Calculated properties

[PW6B95-D3(BJ)//ωB97X-D3(BJ)] homogeneous gas reaction in which RhCl(CO)2 and Al(C2H5)3 swap ligands to yield Rh(C2H5)(CO)2 and Al(C2H5)2Cl (remark: not checked against measurements): enthalpy change of the reaction at 298 K = -104.0 kJ mol⁻¹
[ωB97M-V//ωB97X-D3(BJ)] the gas-phase dissociation CoCl2(OH2) → CoCl2 + H2O (remark: not checked against measurements): BDE at 0 K = 0.69 eV
[r²SCAN] N at the coincidence interface of Mo(110) with N-terminated TiN(111), most stable site, solute coverage 1 atom per 0.98 nm², 14:13 coincidence cell, 0.8° rotation, TiN strained 0.2% and -2.7% (remark: an idealized interface, with no sites tried inside the TiN): minimum N-Mo distance from the solute = 2.04 Å, r_min(N–N) measured from the solute = 2.81 Å, Bader charge of the nitrogen solute = -1.55 e, Voronoi polyhedral volume of the N solute atom = 9.3 Å^3
[r²SCAN-D4//ωB97X-D3(BJ)] abstraction reaction TaBr5 + H → TaBr4 + HBr in the gas phase (remark: the same calculation in ωB97M-V missed its lab check on transition metals' reaction enthalpies; strong spin-orbit coupling is left out): enthalpy change of the reaction at 298 K = -79.7 kJ mol⁻¹